Computed values

[DFT-r2SCAN] Cs2Sr(N3)4 [Cmcm]: computed Kane parameter Ep for the transition across the lowest direct bandgap = 0.00 eV
[r2SCAN+rVV10] Li4Ta2O5 [Pmma]: computed Kane parameter Ep for the transition across the lowest direct bandgap = 0.49 eV